DFT results

- Ca2HFBr2 (P-4m2): PET-MAD-S 1.6 (machine-learned potential) (remark: doubtful: it relaxed to a cell whose proportions differ from the given one's by over 8%) Hill shear modulus 20.42 GPa, Hill Young's modulus E_H 49.78 GPa, elastic stiffness c11 86.65 GPa, elastic stiffness c12 15.22 GPa, elastic stiffness c13 20.07 GPa, elastic stiffness c33 25.45 GPa
- orthorhombic TiMoCo5Pt (Pmm2): PET-OMat-S (machine-learned potential) Hill shear modulus 122.5 GPa, Hill Young's modulus E_H 306.1 GPa, Poisson's ratio (Hill) 0.249, speed of sound (longitudinal, polycrystalline) 5.821 km s⁻¹, v_t (polycrystal) 3.364 km s⁻¹, elastic Debye temperature θ_D 483.6 K
- monoclinic Cd3ZnTe2Se2 (Pm), ordering with P1 symmetry, 58% of pairs unlike: Stillinger-Weber (force field) Hill shear modulus 25.63 GPa, Hill Young's modulus E_H 66.10 GPa, frequency of the highest optical mode at Γ in the computed cell 293.6 1/cm, energy relative to the C2 ordering 6.901 meV/atom, Poisson's ratio (Hill) 0.289, speed of sound (longitudinal, polycrystalline) 3.869 km s⁻¹
- Au2InAlSSe3 (P1): PET-OMAD-S (machine-learned potential) Hill shear modulus 11.81 GPa, Hill Young's modulus E_H 30.76 GPa, Poisson's ratio (Hill) 0.303, speed of sound (longitudinal, polycrystalline) 2.454 km s⁻¹, v_t (polycrystal) 1.305 km s⁻¹, elastic Debye temperature θ_D 150.3 K
- LaCdPS (R-3m): SevenNet-0 (machine-learned potential) Hill shear modulus 21.53 GPa, Hill Young's modulus E_H 58.35 GPa, elastic stiffness c11 103.5 GPa, elastic stiffness c12 65.30 GPa, elastic stiffness c13 51.00 GPa, elastic stiffness c33 76.77 GPa
- rhombohedral In3GaAl3As7 (R3m): PET-OMAD-S+D3(BJ) (machine-learned potential) Hill shear modulus 29.45 GPa, Hill Young's modulus E_H 76.73 GPa, elastic stiffness c11 109.9 GPa, elastic stiffness c12 44.37 GPa, elastic stiffness c13 37.73 GPa, elastic stiffness c33 123.5 GPa
- monoclinic TaHf5O12 (C2/m): PET-OMat-S (machine-learned potential) Hill shear modulus 99.19 GPa, Hill Young's modulus E_H 258.0 GPa, Poisson's ratio (Hill) 0.300, speed of sound (longitudinal, polycrystalline) 6.118 km s⁻¹, v_t (polycrystal) 3.268 km s⁻¹, elastic Debye temperature θ_D 467.4 K
- monoclinic K2TlInSb2 (Cm): PBEsol Hill shear modulus 6.72 GPa, Hill Young's modulus E_H 18.13 GPa, Poisson's ratio (Hill) 0.348, speed of sound (longitudinal, polycrystalline) 2.425 km s⁻¹, v_t (polycrystal) 1.172 km s⁻¹, elastic Debye temperature θ_D 118.5 K